formula  space group  system  functional  remark  configuration-coordinate difference ΔQ between the q = +1 and q = 0 equilibrium geometries [amu^½ Å]  maximum displacement of any atom between the q = +1 and q = 0 geometries [Å]
monoclinic HfO2  P21/c  Zr_Hf–H_i complex, N↑ − N↓ equivalent to 0 μB at q = +1 and 1 μB at q = 0  hybrid DFT (HSE06)  one charge is never the lowest (negative U)  1.91  0.18